Task: estimate the r2SCAN+rVV10 result for Zn2SnSb2Te in R3m.
Answer: mean atomic volume 30.1 Å³/atom

Task: estimate the r2SCAN meta-GGA result for Sc6O5 in C2/m.
Answer: mean atomic volume 12.1 Å³/atom

Q: What does r2SCAN+U give for Mn₂O₄W in P2₁/c?
A: The mean atomic volume is 11.4 Å³/atom.

Q: What does r2SCAN+rVV10 give for GaN₄SbZn₂ in I-4m2?
A: The mean atomic volume is 10.3 Å³/atom.